Calculated properties

At the DFT (PBEsol) level, N in bcc Ta at the Σ = 3 symmetric tilt boundary, GB plane (111), rotation axis [1-10] (Γ = 1/0.76 atoms/nm²) (remark: the same calculation in r2SCAN missed its lab check) shows a segregation energy at the most stable site, relative to an interstitial site in bulk Ta (negative = favorable segregation) of -0.68 eV.